Computed values

Q: What does DD-RSH-CAM give for H in an interstitial position in gurimite (barium orthovanadate)?
A: The transition level above valence band (+1/0) is 4.03 eV and the transition level below conduction band (+1/0) is 3.20 eV.

Task: estimate the HSE06 result for Mg on Sc's site in ScInS2 in R-3m.
Answer: transition level above valence band (0/-1) 0.00 eV and transition level below conduction band (0/-1) 0.83 eV

Q: What does r2SCAN with HSE06 band edges give for As vacancy in CuPt-ordered Ga2AsP in R3m (remark: further charges may be stable)?
A: The transition level above valence band (+1/0) is 0.64 eV, the transition level below conduction band (+1/0) is 1.21 eV, the transition level above valence band (0/-1) is 0.79 eV, the transition level below conduction band (0/-1) is 1.07 eV, the transition level above valence band (-1/-2) is 1.32 eV and the transition level below conduction band (-1/-2) is 0.53 eV.

Task: estimate the r2SCAN with HSE06 band edges result for Cr on the Ag site in silver metasilicate in P212121, #19 (site at 0.1 0.13 0.62, multiplicity 4, Wyckoff letter a) (remark: further charges may be stable).
Answer: transition level above valence band (+2/+1) 1.04 eV and transition level below conduction band (+2/+1) 0.98 eV

Task: estimate the HSE06 result for P on O's site in wurtzite ZnO in P63mc.
Answer: transition level above valence band (0/-1) 1.74 eV and transition level below conduction band (0/-1) 0.79 eV
Measurements on ZnO (P63mc) find a defect level above the valence band of 123 meV (for P, acceptor, photoluminescence) and a defect level above the valence band of 127 meV, or 0.127 eV (for P, acceptor, photoluminescence).

Q: What does r2SCAN with HSE06 band edges give for O on S's site in Dy2OS2 in Pnma (site 4c at 0.4 0.25 0.01) (remark: 4f levels left out)?
A: The transition level above valence band (+1/0) is 0.23 eV and the transition level below conduction band (+1/0) is 2.90 eV.

Q: What does HSE06 give for Mo on the Zr site in zirconium dioxide in Pca21, #29?
A: The transition level above valence band (-1/-2) is 5.09 eV, the transition level below conduction band (-1/-2) is 0.42 eV, the transition level above valence band (-2/-3) is 5.22 eV, the transition level below conduction band (-2/-3) is 0.29 eV, the transition level above valence band (-3/-4) is 5.24 eV and the transition level below conduction band (-3/-4) is 0.26 eV.

Q: What does DD-RSH-CAM give for Al on Sn's site in CdSnF6 in R-3 (remark: further charges may be stable)?
A: The transition level above valence band (+1/0) is 3.68 eV, the transition level below conduction band (+1/0) is 6.66 eV, the transition level above valence band (0/-1) is 4.22 eV and the transition level below conduction band (0/-1) is 6.12 eV.

Task: estimate the PBE0 result for a F–vacancy defect pair (F(O)–v(Ga)) in monoclinic gallium(III) oxide.
Answer: transition level above valence band (+1/0) 1.39 eV, transition level above valence band (0/-1) 1.58 eV and transition level above valence band (-1/-2) 2.49 eV

Q: What does HSE06 give for Se on As's site in InAsS3 in Cmc21 (remark: further charges may be stable)?
A: The transition level above valence band (+1/-1) is 0.63 eV and the transition level below conduction band (+1/-1) is 0.87 eV.

Task: estimate the PBE0 result for N on O's site next to N on O's site in cubic Y2O3 in Ia-3.
Answer: transition level above valence band (+3/+2) 2.02 eV, transition level above valence band (+2/+1) 3.43 eV and transition level above valence band (+1/-2) 3.63 eV

Task: estimate the r²SCAN result for La on Al's site next to Y on Al's site in α-Al2O3 in R-3c (remark: some electrons of La_Al–Y_Al(-2) may be the host's own).
Answer: transition level above valence band (-1/-2) 7.34 eV

Q: What does r2SCAN with HSE06 band edges give for the Se self-interstitial in Zn3MgSe4 in I-42m, #121?
A: The transition level above valence band (+2/+1) is 0.19 eV, the transition level below conduction band (+2/+1) is 2.49 eV, the transition level above valence band (+1/0) is 0.39 eV and the transition level below conduction band (+1/0) is 2.28 eV.

Task: estimate the HSE06 result for Cr on Cu's site in Cu2InAlS4 in I-42m.
Answer: transition level above valence band (+1/0) 0.94 eV and transition level below conduction band (+1/0) 0.82 eV

Task: estimate the r2SCAN with HSE06 band edges result for Zn vacancy in ZnC2O4 in P21/c (remark: further charges may be stable).
Answer: transition level above valence band (+2/0) 1.79 eV, transition level below conduction band (+2/0) 3.39 eV, transition level above valence band (0/-2) 2.65 eV and transition level below conduction band (0/-2) 2.53 eV

Task: estimate the HSE06 result for In on Cd's site in Cd2SeS in P3m1 (site 1b at 1/3 2/3 0.48).
Answer: transition level above valence band (+1/0) 1.71 eV and transition level below conduction band (+1/0) 0.02 eV

Q: What does r²SCAN give for Ga on Hf's site next to Ga on Hf's site in HfZrO4 in Pc (an ordered alloy) (remark: the host may rearrange around Ga_Hf–Ga_Hf(+1); a lower state of Ga_Hf–Ga_Hf(+1) may be missing; the host may rearrange around Ga_Hf–Ga_Hf(0))?
A: The transition level above valence band (+1/0) is -0.77 eV.

Q: What does r2SCAN+rVV10 with HSE06 band edges give for N on the Te site in Sr3TeS2 in Immm, #71?
A: The transition level above valence band (+1/0) is 0.23 eV, the transition level below conduction band (+1/0) is 2.41 eV, the transition level above valence band (0/-1) is 1.14 eV and the transition level below conduction band (0/-1) is 1.51 eV.

Task: estimate the HSE06 result for In on the Cd site in GaCd2AgSe4 in I-42m, #121.
Answer: transition level above valence band (+1/0) 1.43 eV and transition level below conduction band (+1/0) 0.01 eV

Q: What does r2SCAN with HSE06 band edges give for P on the S site in arsenopyrite iron arsenic sulfide?
A: The transition level above valence band (0/-1) is 0.55 eV and the transition level below conduction band (0/-1) is 0.73 eV.

Task: estimate the r2SCAN with HSE06 band edges result for H in an interstitial position in CuBi2SbO6 in P21/c, #14.
Answer: transition level above valence band (+1/-1) 2.11 eV and transition level below conduction band (+1/-1) 0.76 eV

Task: estimate the DD-RSH-CAM result for a missing S atom in Zn5SeS4 in I-4m2, #119 (Wyck. 4f, x/a = 0, y/b = 0.5, z/c = 0.65).
Answer: transition level above valence band (+2/0) 1.86 eV, transition level below conduction band (+2/0) 1.84 eV, transition level above valence band (0/-1) 3.20 eV, transition level below conduction band (0/-1) 0.51 eV, transition level above valence band (-1/-2) 3.46 eV and transition level below conduction band (-1/-2) 0.25 eV

Q: What does r2SCAN+rVV10 with HSE06 band edges give for interstitial H in Bi(HSeO3)(SeO3) in Cc?
A: The transition level above valence band (+1/-1) is 2.85 eV and the transition level below conduction band (+1/-1) is 2.03 eV.

Q: What does DD-RSH-CAM give for a missing O atom in C10H8Dy2N4O14S in C2/c, #15 (at (0.24, 0.4, 0.68), Wyckoff 8f) (remark: further charges may be stable; 4f levels left out)?
A: The transition level above valence band (+2/0) is 2.80 eV and the transition level below conduction band (+2/0) is 3.52 eV.